First-principles data

tungsten rhenium nitride (WRe<sub>2</sub>N) (space group P-6m2)
functional: DFT (PBEsol)
shear modulus: 207 GPa
Young's modulus: 529 GPa

NbTe3Br (space group C2/c), temperature: 300
functional: Boltzmann equation in r²SCAN+rVV10
κ<sub>l</sub>,avg (300 K, phonon BTE, r2SCAN): 2.15 W/m·K
300 K lattice thermal conductivity (LTC) in the lowest-κ direction from r2SCAN Boltzmann transport calculations: 0.44 W/m·K
highest-to-lowest directional ratio of lattice thermal conductivity κ<sub>l</sub> at 300 K obtained by solving the BTE with r2SCAN force constants: 11.71
mean relative phonon linewidth at 300 K (BTE, r2SCAN): 1.80 %
fractional contribution of intermode tunnelling to κ<sub>ph</sub> at T = 300 K from the phonon Boltzmann equation in r2SCAN: 4.00 %

PtI2 (space group Pnnm)
functional: HSE06 hybrid DFT
calculated direct gap E<sub>g</sub>^dir: 2.46 eV

TlCuO (space group P21/m)
functional: r²SCAN+U
bulk elastic modulus: 22 GPa

CdZnAs4 (space group P21/c), (010) surface
functional: r²SCAN+rVV10
surface formation energy: 0.66 J m-2

Ba6Pt2Si (space group P-3m1)
functional: r²SCAN+rVV10
mass density: 4.89 g/cm^3
decomposition energy ΔE<sub>d</sub> (compound minus competing phases): 123 meV atom⁻¹
E<sub>coh</sub>: 3.87 eV/atom
DOS at E<sub>F</sub>: 0.45 per eV per atom

magnesium zinc arsenide (MgZn<sub>2</sub>As<sub>2</sub>) (space group P4<sub>2</sub>/nmc), temperature: 300
functional: Boltzmann equation in PET-MAD, on a structure that the potential relaxed and DFT didn't
isotropic average of the lattice thermal conductivity κ<sub>l</sub> at 300 K from MLP-based BTE calculations: 0.93 W/m·K
phonon thermal conductivity in the direction of highest conductivity at 300 K from Boltzmann transport calculations with an ML potential: 0.98 W/m·K
phonon thermal conductivity κ<sub>ph</sub> in the direction where it is lowest, from the Boltzmann equation with an ML potential at 300 K: 0.85 W/m·K
max-to-min anisotropy ratio of the phonon thermal conductivity at 300 K from BTE calculations with a machine-learned force field: 1.15
MLIP-BTE average κ<sub>lat</sub> at 300 K with no isotope scattering: 0.94 W/m·K
mean ratio of phonon linewidth to phonon frequency at 300 K from the Boltzmann equation with MLIP force constants: 7.56 %

TiAuTl (space group F-43m), temperature: 600, bands: hse06, carriers: electrons, doping: 19
functional: perturbation theory (r²SCAN)
AMSET input high-frequency relative permittivity: 28.2

AgHgAl2SbTe3 (space group Pmm2)
functional: HSE06 hybrid DFT
calculated direct gap E<sub>g</sub>^dir: 0.71 eV

ScTiNi<sub>2</sub> intermetallic (space group P4/mmm)
functional: r2SCAN meta-GGA
phonon-limited resistivity at 300 K along the most conductive direction (r2SCAN): 30.09 μΩ·cm
resistivity ratio of the least conductive to the most conductive direction at the r2SCAN level: 2.16
phonon-limited resistivity at 77 K from the Ziman formula (r2SCAN): 6.94 μΩ·cm
phonon-limited temperature coefficient of resistivity α (r2SCAN, 300 K): 0.352 % per K
electron transport lifetime τ<sub>tr</sub> at 300 K (Drude model, r2SCAN): 5.2 fs
ħω_p (r²SCAN): 5.07 eV

AlMgBO<sub>4</sub> (space group Imma)
functional: r2SCAN meta-GGA
clamped-ion permittivity ε<sub>∞</sub> computed with the r2SCAN functional: 3.16

GaCuSi<sub>2</sub>As<sub>4</sub> (space group I-4)
functional: MPB, on r²SCAN with the gap of HSE06
smallest distance between the centers of two waveguides for 1550 nm light: 953 nm